When Zn on amorphous SiO2 is calculated with r2SCAN (remark: a learned potential made the glass), the metal gate effective work function is 4.11 eV, the separated-electrode WF is 4.17 eV and the work of separation W_sep without relaxation is 0.197 J m-2.
When the Ti9Se2 (010)/AlN (10-10) interface is calculated with r2SCAN+rVV10, the d_min (film–substrate) is 2.02 Å and the interfacial dipole shift is 0.500 eV.
We ran r2SCAN+rVV10 with HSE06 band edges on F-43m CdTe(110) on I-43m Li3NbO4(110) and found that its valence band offset E_v(film) − E_v(substrate) is 2.73 eV and its conduction band offset E_c(film) − E_c(substrate) is -1.46 eV.
We ran r2SCAN on Br dissolved in Ni at 600 K and found that its Gibbs free energy of grain boundary segregation is -1.22 eV, its most negative segregation energy is -1.44 eV and its volume change per solute atom is 8.07 Å³.
When the Ti3Co/a-HfO2 interface is calculated with r2SCAN (remark: a learned potential made the glass), the separated-electrode WF is 3.59 eV and the work of separation W_sep without relaxation is 3.72 J m-2.
We ran r2SCAN+rVV10 on the Ir3Ge7 (110)/body-centered cubic W (110) interface and found that its W_sep is 3.83 J m-2, its d_min (film–substrate) is 2.53 Å and its Φ(film) − Φ(substrate) is -0.151 eV.
When Cu (111) on top of anti-rutile-type Ti2N (110) is calculated with r2SCAN+rVV10, the W_sep is 3.03 J m-2, the work of adhesion (capped at twice the metal surface energy) is 3.03 J m-2, the equilibrium contact angle is 50.5 deg and the equilibrium interfacial distance d_0 is 1.68 Å.
We ran HSE06 + spin-orbit coupling on the junction between Ga0.5In0.5As and MgTe0.25S0.75 grown on In0.4375Al0.5625As(110) and found that its valence band offset E_v(first layer) − E_v(second layer) is 1.38 eV, its calculated band gap of the first layer is 0.698 eV and its calculated band gap of the second layer is 3.08 eV.
When the Si (110)/CuInS2 (110) interface is calculated with r2SCAN+rVV10, the W_sep is 2.12 J m-2, the d_min (film–substrate) is 2.23 Å and the interfacial dipole shift is 0.226 eV.
When Fe1 Mn3 P4 (#6) is calculated with r2SCAN, the net spin moment is 0.0 μ_B/atom.
When the Al (111)/PtSe2 (0001) interface is calculated with r2SCAN+rVV10, the W_sep is 0.700 J m-2, the d_min (film–substrate) is 2.64 Å and the Φ(film) − Φ(substrate) is -0.830 eV.
When the MoO3 (100)/TlBr (110) interface is calculated with r2SCAN+rVV10, the W_sep is 0.220 J m-2, the d_min (film–substrate) is 2.90 Å and the interfacial dipole shift is 0.459 eV.
When Bi(0001) on MoN(0001) (δ-MoN structure) is calculated with r2SCAN+rVV10, the W_sep is 0.820 J m-2, the equilibrium contact angle is 0 deg and the equilibrium interfacial distance d_0 is 1.98 Å.
We ran r2SCAN+rVV10 on Ag (001) on top of monoclinic tungsten trioxide-type WO3 (001) (remark: this method failed a lab check: a work of adhesion's change between two substrates) and found that its W_sep is 0.770 J m-2, its work of adhesion (capped at twice the metal surface energy) is 0.767 J m-2 and its equilibrium contact angle is 114 deg.
We ran r2SCAN+rVV10 with HSE06 band edges on the MoSTe/ZrS2 vdW heterojunction (remark: unreliable, as it has next to no gap; this method failed a lab check: barrier for holes) and found that its valence band offset E_v(bottom layer) − E_v(top layer) is -1.74 eV.
When a Sr2TiO4 (001)/orthorhombic perovskite BaTiO3 (100) heterostructure is calculated with r2SCAN+rVV10 with HSE06 band edges, the valence band offset E_v(film) − E_v(substrate) is -0.251 eV and the conduction band offset E_c(film) − E_c(substrate) is -0.232 eV.